Computed values

With HSE06, we obtain for a neutral Al-on-Pt antisite in Co2PtNiAl4 [R-3m, no. 166] (periodic cell with 32 atoms) a density of states within about 0.4 eV of the Fermi energy of 0.154 states/eV per atom, a spin polarization near EF of 14.50 % and a highest spin magnetic moment among all atomic sites of 1.577 Bohr magnetons.

With PBEsol, we obtain for Fe substituting for Ni in Ti3Ni2Si4 [C2/m] (1 in 8) a density of states within about 0.4 eV of the Fermi energy of 0.568 states/eV per atom.

Calculations on Pd6TeSe7 [Cm, no. 8] with r2SCAN+D3(BJ) yield a density of states within about 0.4 eV of the Fermi energy of 0.405 states/eV per atom and a formation energy referenced to the R-3m phases of Pd3Te4 and Pd3Se4 of 4.007 meV per atom.

Calculations on La substituting for Sc (next to 8 Al) in Sc4AgAl3 [Pmmm] (1 in 16) with HSE06 yield a density of states within about 0.4 eV of the Fermi energy of 0.463 states/eV per atom.

With WC, we obtain for Zr3Ti3CoSeS [P-6, no. 174] a density of states within about 0.4 eV of the Fermi energy of 0.848 states/eV per atom.

With PBEsol, we obtain for a substitutional Ni impurity at the Pt site (site 2 of 4) in Zr2Pt9Sn [P4/mmm, no. 123] (site fraction 1/18) a density of states within about 0.4 eV of the Fermi energy of 0.251 states/eV per atom.

Calculations on Mg2HfZrNi4 [Cmmm, no. 65] with PBEsol yield a density of states within about 0.4 eV of the Fermi energy of 0.724 states/eV per atom and a formation energy referenced to the P4/mmm phases of MgZrNi2 and MgHfNi2 of 0.826 meV per atom.

With r2SCAN+D3(BJ), we obtain for Mo3VSe5Te3 [Pm] a density of states within about 0.4 eV of the Fermi energy of 0.404 states/eV per atom.

With r2SCAN, we obtain for a neutral La self-interstitial in LaPtAlSi2 [I4mm, no. 107] (periodic cell with 45 atoms) a density of states within about 0.4 eV of the Fermi energy of 0.345 states/eV per atom.

Calculations on a substitutional As impurity at the N site in TaMoN [P4/nmm, no. 129] (6.25% As doping) with r2SCAN+SOC yield a density of states within about 0.4 eV of the Fermi energy of 0.278 states/eV per atom.

Calculations on Ti2Sn [P6_3/mmc, no. 194] with optB88-vdW (remark: doubtful: the average over energy may be far from the value at the Fermi level itself, and can even change the other way) yield a density of states within about 0.4 eV of the Fermi energy of 0.927 states/eV per atom.

Calculations on Pd8Zn2As [Immm, no. 71] with r2SCAN+SOC yield a density of states within about 0.4 eV of the Fermi energy of 0.420 states/eV per atom.

With OFR2, we obtain for a neutral Mg-on-Rh antisite (next to 2 In and 6 Mg) in Mg2Rh3In [Cmmm] (54-atom cell) a density of states within about 0.4 eV of the Fermi energy of 0.421 states/eV per atom.

Calculations on Ga substituting for Zn (site 1 of 3) in Mg3La2Zn3 [R3m] (1 in 12) with HSE06 yield a density of states within about 0.4 eV of the Fermi energy of 0.358 states/eV per atom.

With WC, we obtain for Hf6CN [P312, no. 149] a density of states within about 0.4 eV of the Fermi energy of 0.704 states/eV per atom.

With r2SCAN+SOC, we obtain for a neutral B interstitial defect in V6IrAu [Pm-3, no. 200] (periodic cell with 32 atoms) a density of states within about 0.4 eV of the Fermi energy of 0.971 states/eV per atom.